Calculated properties

(001)-oriented monoclinic HfO$_{2}$ after surface hydroxylation (7.6 × 10¹⁴ OH/cm² in bridging sites), surface O atom (bonded to Hf, and to Hf of the adsorbate; 0.7 Å above the adsorbate-free surface's top heavy atom) beside the adsorbed product of the step O-H* + (O)2HfCl2* → (O)3HfCl* + HCl (earlier: HfCl4 binds at O-H and loses Cl as HCl, then the grafted group loses Cl as HCl to another O-H), at a coverage of 0.95/nm² / r²SCAN on r²SCAN+rVV10 geometries (remark: the product may have lower forms) / O Bader charge (ground state): -1.22 e / Bader charge of O with the core hole (hole charge included): -0.73 e
alpha-Al$_{2}$O$_{3}$ [R$\bar{3}$c], Ca–C defect pair (Ca$_\text{Al}$–C$_\text{O}$), defect charge of +1 / r2SCAN / Bader atomic charge at a single O site (distance to defect centre: 3.6 Å): -1.64 e / Bader atomic charge at a single O site (distance to defect centre: 3.8 Å): -1.67 e
HfZrO4 [Pc], Mg on Hf's site next to Si on Hf's site, polar orthorhombic phase, Hf and Zr in alternate (001) planes, charge -2 / r2SCAN / net Bader charge on a single O atom 3.2 Å from the defect centre, 3rd highest in value among 3 inequivalent sites there: -1.40 e / Bader charge of one O atom 3.2 Å from the defect center (2nd highest of 3 distinct values at that distance): -1.33 e / net Bader charge on a single O atom 3.2 Å from the defect centre, highest in value among 3 inequivalent sites there: -1.25 e / Bader atomic charge at a single Zr site (distance to defect centre: 3.4 Å): 2.65 e / Bader atomic charge at a single O site (distance to defect centre: 3.8 Å): -1.29 e / Bader atomic charge at a single O site (distance to defect centre: 3.9 Å): -1.30 e
($\bar{1}$11)-oriented monoclinic ZrO$_{2}$ after surface hydroxylation (4.5 × 10¹⁴ OH/cm² in bridging sites), surface O atom (bonded to H and Zr; accepting an H bond from O; 0.4 Å above the adsorbate-free surface's top heavy atom) beside intact adsorbed SiH(NMe2)3, at a coverage of 0.75/nm² / r²SCAN on r²SCAN+rVV10 geometries (remark: a bond of the surface opens) / O Bader charge (ground state): -1.29 e / Bader charge of O with the core hole (hole charge included): -0.81 e
dried a-SiO$_{2}$ slab with a free OH coverage of 1.4 nm⁻² and strained Si exposed at the surface, O atom (bonded to C and Si; accepting an H bond from O; one of 3 alike) of intact adsorbed (3-aminopropyl)triethoxysilane, at a coverage of 0.69/nm² / r²SCAN on r²SCAN+rVV10 geometries (remark: one small patch, and a learned potential made the glass; the surface is metastable, as it has a lower form) / O Bader charge (ground state): -1.39 e / Bader charge of O with the core hole (hole charge included): -0.79 e / adsorbate Bader electron gain in the core-hole state (overstates charge transfer): 0.08 / max–min spread in initial-state O 1s chemical shifts among like atoms: 0.16 eV
monoclinic Ga$_{2}$O$_{3}$, Mg–Cl defect pair (Mg$_\text{Ga}$–Cl$_\text{O}$), q = 0, sites: Ga (6 O at 1.94–2.07 Å) and O (3 Ga at 1.84–1.94 Å) / r2SCAN / mean Bader charge on the 2 O atoms in the lower-valued of 2 groups at 3.2 Å from the defect centre: -1.33 e / O QTAIM charge (single atom, 3.2 Å from the defect centre, higher-valued of 2 site types there): -1.30 e / Ga Bader charge averaged over 2 atoms located 3.8 Å from the center of the defect: 2.00 e / O Bader charge averaged over 3 atoms located 3.9 Å from the center of the defect: -1.29 e